## La4Ni3PtZn2 (Cm)
AM05 results
remark: doubtful: it includes the strain energy of another functional's geometry
energy of mixing from La2Ni2Zn and La2Pt2Zn in the Immm structure: -0.467 meV/atom